Simulation summary

## SnSSe [R3m]
PBE+D3(BJ) results
average volume per atom: 22.6 A^3/atom

## BAl2As2Sb [Imm2]
SCAN results
remark: doubtful: it includes the strain energy of another functional's geometry
formation energy from the elements: -0.20 eV atom⁻¹

## MoRe3S4Te4 [R3m], -1.5% biaxial strain in the (0001) plane
DFT-PBE results
strain along the (0001) plane normal: 1.218 %

## AgCuSnBi [P3m1]
DFT-PBE results
remark: doubtful
average electron speed at the Fermi level: 8.206 10⁵ m/s

## CsKTeCl₆ [F4̄3m], -1% uniaxial strain along [110]
PET-MAD-S 1.6 (machine-learned potential) results
elastic strain energy: 0.202 meV per atom
uniaxial normal stress (compression negative): -0.212 GPa

## GeY₂Sb₂Te₇ [P3m1]
DFT (LDA) results
average volume per atom: 30.5 A^3/atom

## ZrTi₃O₈ [P3m1]
PBE+U results
calculated band gap Eg: 3.57 eV

## TeSe₅ [C2], +1.2% biaxial strain in the (001) plane
HSE06@PBE results
calculated minimum direct energy gap: 0.802 eV